Within HSE12s, hexagonal CoPd (P-6m2, No. 187) (remark: doubtful: the cells may be in different spin or electronic states, so their differences needn't come from the stated change) is found to have a density of states within about 0.2 eV of the Fermi level of 0.427 states/eV per atom and a spin polarisation near the Fermi level of -54.86 %.
Within optB86b-vdW+SOC, the (100) facet of tetragonal AsNpTe (P4/nmm, No. 129) (film thickness 8.1 Å) is found to have a density of states within about 0.2 eV of the Fermi level of 1.900 states/eV per atom, a largest spin moment on one atom of 3.435 μB and a largest orbital moment on one atom, in size of 3.762 μB.
Within r²SCAN+rVV10, the (110) surface of Co3CuAl4 (P4/mmm) (8.0 Å film) is found to have a density of states within about 0.2 eV of the Fermi level of 0.557 states/eV per atom.
Within r2SCAN meta-GGA, the (010) surface of Sr2Ag2Ge (C2/c) (6.0 Å film) is found to have a density of states within about 0.2 eV of the Fermi level of 0.649 states/eV per atom.
The (11-20) facet of hexagonal AuInSc (P-6m2, No. 187) (film thickness 7.0 Å) was studied in HISS, where its density of states within about 0.2 eV of the Fermi level equals 0.396 states/eV per atom.
The (110) facet of tetragonal Al<sub>5</sub>Co<sub>4</sub>Pd (P4/mmm, No. 123) (film thickness 7.9 Å) was studied in WC, where its density of states within about 0.2 eV of the Fermi level equals 0.774 states/eV per atom.
The (110) facet of tetragonal CTiV (I4<sub>1</sub>md, No. 109) (film thickness 6.4 Å) was studied in DFT (PBEsol), where its density of states within about 0.2 eV of the Fermi level equals 0.885 states/eV per atom.
Within HSE12s, the (10-10) facet of trigonal Mo<sub>6</sub>Ta<sub>2</sub>Ti (P-31m, No. 162) (film thickness 13.3 Å) is found to have a density of states within about 0.2 eV of the Fermi level of 0.633 states/eV per atom.